Simulation summary

DFT-PBEsol run on GeSb₂Se₂Te₂ in No. 166 finished: compression modulus = 57 GPa
rVV10 run on In₂SeS₅ in No. 1 finished: compression modulus = 22 GPa
DFT-PBEsol run on In3AsSb2 in P-3m1 finished: compression modulus = 60 GPa
DFT-HSE06 run on PtLa₂ in No. 140 finished: compression modulus = 56 GPa
DFT (LDA) run on CaZnAsCl in R-3m finished: compression modulus = 47 GPa
PET-OMat-S (machine-learned potential) run on TaSi₂C₃ in No. 44 finished: compression modulus = 196 GPa
DFT-PBEsol run on AuZnPd₂Sc₂ in No. 38 finished: compression modulus = 130 GPa
MACE-MPA-0 (machine-learned potential) run on AuY₂Mg in No. 123 finished: compression modulus = 53 GPa